Computed values

La1 Mg1 Pd1 Si2 (space group I-4m2), (100)-oriented surface, 6.3 Å thin film; r²SCAN+D3(BJ)-ATM+SOC (remark: doubtful: it includes the strain energy of another functional's geometry); surface energy: 1.66 J/m²